Computed values

La4SbP2Te (P2/m) was studied in PBEsol, where its elastic Debye temperature equals 269.3 K.
barium sulfide (P63/mmc) (under +4.5% shear between [0001] and [11-20]) was studied in OFR2, where its energy relative to the unstrained cell equals 5.286 meV/atom and its shear stress equals 1.197 GPa.
chalcopyrite zinc germanium phosphide (-0.5% (110) biaxial strain) was studied in PBEsol, where its calculated smallest direct gap equals 1.191 eV. Experimentally, unstrained ZnGeP2 (I-42d) has a smallest direct gap of 2.34 eV (300 K, reflectance spectra).
Within r2SCAN+SOC, Al5IrTa2 (C2/m) (under uniaxial strain of +2.4% in the [010] direction) is found to have a density of states within about 0.2 eV of the Fermi level of 0.493 states/eV per atom.
AlZrHf5As2 (Amm2) was studied in OFR2, where its calculated band gap equals 0.00 eV.
Within PBEsol, AlRhRuTi (F-43m) is found to have a lowest optical phonon at the zone centre (negative if imaginary) of 236.4 cm⁻¹.
Zr3Hf2Se4Te6 (Cm) (under uniaxial strain of -4.5% in the [100] direction) was studied in r2SCAN+D3(BJ), where its longest distance from Hf to its first shell of neighbours equals 2.898 Å and its mean transverse strain equals 1.507 %.
Within vdW-DF3-opt1, Ni3Li3Ga2 (Pmmm) is found to have a volume of 11.7 Å³ per atom.
Within BLYP, BiIn3Ag12 (Im-3m) (under uniaxial strain of -1.2% in the [001] direction) (remark: doubtful: the k-mesh, or the interpolation on it, may be too coarse) is found to have a density of states within about 0.4 eV of the Fermi level of 0.308 states/eV per atom.
IrPtGeSi (Pm) (-1.5% (010) biaxial strain) was studied in rev-vdW-DF2, where its density of states within about 0.2 eV of the Fermi level equals 0.164 states/eV per atom, its energy relative to the unstrained cell equals 6.778 meV/atom and its mean in-plane stress, positive in tension equals -4.759 GPa.
Within PBEsol, MoInOF2 (P4/mmm) is found to have a formation energy of -1.51 eV per atom.
Within r2SCAN, Ba2NiZn3Si2 (P3m1) is found to have a density of states within about 0.2 eV of the Fermi level of 0.404 states/eV per atom, a shear modulus (Hill average) of 24.05 GPa, a Young's modulus (Hill average) of 62.95 GPa, an elastic constant C11 of 110.4 GPa, an elastic constant C12 of 52.08 GPa and an elastic constant C13 of 28.78 GPa.
Al6Ag2NiMo (Amm2) (under uniaxial strain of -3% in the [100] direction) was studied in SCAN, where its density of states within about 0.2 eV of the Fermi level equals 0.323 states/eV per atom.
MnAu2F6 (C2/m) was studied in PBEsol, where its lowest optical phonon at the zone centre (negative if imaginary) equals 15.28 cm⁻¹.
GaNi2Y (P63/mmc) (-4.5% (0001) biaxial strain) was studied in PET-OMat-S (machine-learned potential), where its volume equals 15.7 Å³ per atom.
Within BEEF-vdW, Ga2Ni3IrMn2 (P-4m2) is found to have a volume of 12.9 Å³ per atom.
Within rVV10, C4N5Se3 (P-1) (+2% biaxial strain in the (001) plane, other dimensions held) (remark: doubtful: the average over energy may be far from the value at the Fermi level itself, and can even change the other way) is found to have a density of states within about 0.4 eV of the Fermi level of 0.197 states/eV per atom.
Within r2SCAN+rVV10, ZnMn2SnO6 (R3) (spins ferromagnetic) (remark: doubtful: it includes the strain energy of another functional's geometry) is found to have a formation energy of -1.94 eV per atom.
Au3Cu3Pt2 (P2/m) (P2/m site ordering, fraction of unlike pairs = 53%) was studied in PBEsol, where its density of states within about 0.2 eV of the Fermi level equals 0.400 states/eV per atom and its energy relative to the P2/m order with 67% unlike pairs equals 46.30 meV/atom.
Within vdW-DF2, TlCs2Br3 (Immm) (remark: doubtful) is found to have an electron effective mass of 0.63 electron masses.
Within GAM, Ta2Mg2O7 (C2/m) is found to have an electron effective mass of 1.96 electron masses.
Within r2SCAN, K4F3Br (Pmmm) (remark: doubtful) is found to have a hole mass (harmonic mean over directions) of 1.506 m_e.
Within MACE-MPA-0 (machine-learned potential), Pd2RhFe5 (I4/mmm) is found to have a volume of 13.4 Å³ per atom.
Ni3Ru2Co2 (R3m) was studied in SevenNet-l3i5 (machine-learned potential), where its formation energy equals 0.11 eV per atom.
In4Al2SbAs5 (P3m1) was studied in GAM, where its calculated band gap equals 0.00 eV.
HfCdCu2Se4 (I-42m) (under uniaxial strain of -1% in the [001] direction) was studied in HSE06, where its calculated smallest direct gap equals 2.120 eV, its energy relative to the unstrained cell equals 0.294 meV/atom and its uniaxial stress, positive in tension equals -0.342 GPa.
Gd2CN2O2 (P-3m1) (-0.8% (0001) biaxial strain) was studied in PBEsol, where its strain normal to the (0001) plane equals 0.625 %.
Rh6CrLa (P4/mmm) was studied in r2SCAN, where its elastic constant C33 equals 244.7 GPa, its elastic constant C44 equals 75.17 GPa, its Poisson's ratio (Hill average) equals 0.313, its longitudinal speed of sound in a polycrystal equals 5.148 km/s, its transverse speed of sound in a polycrystal equals 2.687 km/s and its elastic Debye temperature equals 360.5 K.
Sr2NH (Fd-3m) was studied in SevenNet-l3i5+D3(BJ) (machine-learned potential), where its volume equals 19.2 Å³ per atom.
Within HSE06, Ni4Pt3 (R3) is found to have a calculated band gap of 0.00 eV.
CuBa2B2O6 (R-3m) was studied in r2SCAN, where its density of states within about 0.4 eV of the Fermi level equals 0.196 states/eV per atom, its spin polarisation near the Fermi level equals -99.92 % and its largest spin moment on one atom equals 0.688 μB.
Within PBEsol, Al3Ga2As4Sb (Imm2) (remark: doubtful) is found to have a mean electronic relative permittivity of 12.36 and a long-wavelength refractive index (mean over directions) of 3.515.